formula & case & theory & remark & result \\
\hline
H₃O⁺-assisted Si–O bond cleavage by H₃PO₄ in the low-k organosilicate cluster model Si(OSiH₃)₂(CH₃)-OSiH₃ in aqueous solution & 3 more waters included explicitly, 1 mol dm⁻³ etchant with its components already associated, proceeds directly with no adduct & ωB97M-V/C-PCM//B3LYP-D4 & this method missed its lab check & free energy of activation ΔG_act (25 °C, max. rise from reactants or any prior minimum) 78.0 kJ/mol; log10 of the Eyring rate constant per bond (s⁻¹) at 25 °C and 1 M preassociated etchant -0.9 \\
amorphous Si₃N₄ with surface densities of 4.3 NH₂ and 4.3 NH per nm² & reaction Zr(NMe2)4 → ZrC8H24N4* (in which the surface's N-Si bond parts; Zr(NMe2)4 = tetrakis(dimethylamido)zirconium), 1.16 nm² supercell, gas pressure 10 Pa & transition-state theory on r²SCAN+rVV10 & this method missed its lab check on sticking probabilities; its edge-sharing tetrahedra may be unusually reactive; one patch of a glass that a learned potential made; the slab has a lower form; with estimated vibrations & log10 of the attempt frequency for reaction from the adsorbed state in s⁻¹ at 250 °C 10.5; log10 of the rate constant from the adsorbed state in s⁻¹ at 250 °C -1.9 \\